orthorhombic SrCuZn2Al (Imm2); r²SCAN; K_0: 62 GPa
CaS3O10 (P21/c); r²SCAN; S–O nearest-neighbor distance: 1.43 Å; Ca–O nearest-neighbor distance: 2.38 Å
MgSnVF6 (P-31c); r2SCAN+U; hull distance: 86 meV per atom; mass density: 4.03 g/cm3; formation enthalpy with spin-orbit coupling: -3.015 eV atom⁻¹
trigonal Cr2RhTe6 (P-31m); r2SCAN+rVV10; maximum spin moment within an atomic sphere: 3.02 Bohr magnetons